Calculated properties

Q: What does rVV10 give for trigonal HfPtS$_4$ (P-3m1) ((0001) in-plane biaxial strain of -2%) (remark: without LO-TO splitting)?
A: The top optical phonon is 332 cm-1.

Q: What does r2SCAN+rVV10 give for hexagonal Cd$_2$HgS$_3$ (P6$_3$mc)?
A: The energy of formation is -0.6 eV/atom.

Q: What does DFT-LDA give for rhombohedral Ba$_2$AsCl (R-3m) (remark: without LO-TO splitting)?
A: The top optical phonon is 153 cm-1.

Task: estimate the DFT (PBEsol) result for K3OCl (P4/mbm).
Answer: calculated band gap 1.2 eV

Task: estimate the DFT (PBEsol) result for hexagonal Li$_6$AsBi (P-6m2).
Answer: lowest optical phonon at the zone centre (negative if imaginary) 59.63 cm⁻¹

Q: What does r2SCAN meta-GGA give for rhombohedral AuSn$_2$Sb (R-3m) ((0001) in-plane biaxial strain of +3%)?
A: The density of states within about 0.2 eV of the Fermi level is 0.425 states/eV per atom, the mean Fermi velocity is 9.577 10⁵ m/s, the energy relative to the unstrained cell is 7.838 meV/atom and the mean in-plane stress, positive in tension is 1.776 GPa.

Task: estimate the PET-OMAD-S (machine-learned potential) result for tetragonal CdHg$_4$S$_5$ (I-4).
Answer: elastic constant C44 23.20 GPa, Poisson's ratio (Hill average) 0.385, longitudinal speed of sound in a polycrystal 3.330 km/s, transverse speed of sound in a polycrystal 1.440 km/s and elastic Debye temperature 165.2 K

Task: estimate the optB88-vdW result for rhombohedral Cs$_2$PbGeBr$_6$ (R-3) (under 3 GPa).
Answer: calculated band gap 1.1 eV

Task: estimate the r2SCAN meta-GGA result for tetragonal MgCd$_3$ (I4/mmm).
Answer: density 7.047 g/cm³, mean distance to the nearest neighbour 3.106 Å, lattice constant a 4.414 Å, lattice constant c 8.744 Å and mean distance from the Cd site to its 12 nearest neighbours 3.111 Å

Task: estimate the r2SCAN+D3(BJ) result for monoclinic Nb$_2$ZnCl$_6$ (C2/m).
Answer: density of states within about 0.2 eV of the Fermi level 0.290 states/eV per atom

Q: What does r2SCAN meta-GGA give for B1 aluminium nitride (uniaxial [111] strain of -0.8%)?
A: The lattice constant a is 4.025 Å, the density is 4.176 g/cm³, the mean distance to the nearest neighbour is 2.012 Å, the shortest distance from Al to its first shell of neighbours is 2.012 Å, the longest distance from Al to its first shell of neighbours is 2.012 Å and the mean transverse strain is 0.055 %.
In experiments on unstrained AlN (rock-salt, Fm-3m), a = 4.05 Å. In experiments on unstrained AlN (wurtzite, P63mc), the density is 3.3 g/cm³ (298 K).

Task: estimate the HSE06 hybrid DFT result for monoclinic Gd$_4$O$_4$SeS (C2/m).
Answer: bulk modulus 116 GPa

Q: What does r2SCAN meta-GGA give for cubic HfCo$_2$Ga (Fm-3m) (uniaxial [111] strain of -3%)?
A: The lowest optical phonon at the zone centre (negative if imaginary) is 189.1 cm⁻¹.

Q: What does r2SCAN meta-GGA give for monoclinic AgSbO$_2$ (C2/c)?
A: The energy of formation is -0.9 eV/atom.

Q: What does rigid-ion Morse (force field) give for cubic Zn$_4$SiGeO$_8$ (F-43m) (remark: without LO-TO splitting)?
A: The top optical phonon is 910 cm-1.

Task: estimate the PBEsol+DMFT result for orthorhombic MgNiO$_2$ (Pmmm) (uniaxial [001] strain of -4.5%).
Answer: calculated band gap 4.4 eV

Task: estimate the HSE06 hybrid DFT result for tetragonal CdS (cadmium monosulfide) (P4$_2$/mnm) (-3.6% strain along [110], no Poisson relaxation).
Answer: calculated smallest direct gap 2.022 eV
Experimentally, unstrained CdS (P63mc) has a band gap of 2.41 eV.

Task: estimate the HSE12s+SOC result for cubic CaLaRh$_2$ (Fm-3m).
Answer: volume 21 Å³/atom

Q: What does DFT-LDA give for tetragonal SbAsO$_4$ (I4$_1$/a)?
A: The elastic constant C13 is 106.1 GPa, the elastic constant C33 is 202.7 GPa, the elastic constant C44 is 1.02 GPa and the Poisson's ratio (Hill average) is 0.446.

Task: estimate the SevenNet-l3i5 (machine-learned potential) result for tetragonal MgPd$_2$Ga (P4/mmm).
Answer: bulk modulus 130 GPa

Task: estimate the GW (G0W0 from HSE06) result for monoclinic KNa$_3$C$_4$N$_4$ (Pm).
Answer: calculated band gap 10.0 eV

Q: What does r2SCAN+D3(BJ) give for monoclinic Te$_4$Sb$_3$AsCl$_4$ (Cm)?
A: The calculated band gap is 0.8 eV.

Task: estimate the LDA (VWN) result for cubic Ti$_4$SiC$_3$ (Pm-3m).
Answer: density of states within about 0.4 eV of the Fermi level 0.215 states/eV per atom

Q: What does HSE06 hybrid DFT give for triclinic Al$_4$SeS$_5$ (P1)?
A: The energy of formation is -1.2 eV/atom.

Task: estimate the DFT (PBEsol) result for YScCu2O2Se2 (P4mm) (remark: doubtful).
Answer: static permittivity 26

Task: estimate the DFT (PBEsol) result for tetragonal Zn$_4$SSe$_2$Te (I-42m).
Answer: volume 23 Å³/atom

Q: What does HSE06 hybrid DFT give for L12 Ni3Ge (Pm-3m) (-3% biaxial strain in the (111) plane)?
A: The mean Fermi velocity is 2.036 10⁵ m/s, the energy relative to the unstrained cell is 27.59 meV/atom and the mean in-plane stress, positive in tension is -14.15 GPa.

Task: estimate the DFT (PBEsol) result for CoPtCu10 (C2/m).
Answer: density of states within about 0.4 eV of the Fermi level 0.581 states/eV per atom, spin polarisation near the Fermi level -42.82 % and largest spin moment on one atom 1.349 μB

Q: What does DFT (PBEsol) give for tetragonal V$_3$B$_2$ (P4/mbm)?
A: The density of states within about 0.2 eV of the Fermi level is 0.363 states/eV per atom.

Q: What does r2SCAN+SOC give for orthorhombic Pt$_3$Zn (Cmmm)?
A: The energy of formation is -0.3 eV/atom.

Q: What does AM05 give for monoclinic KHS (potassium sulfhydrate) (P2$_1$/m)?
A: The calculated band gap is 3.3 eV.

Q: What does r2SCAN meta-GGA give for monoclinic MoWPt$_{10}$ (C2/m)?
A: The energy of formation is -0.2 eV/atom.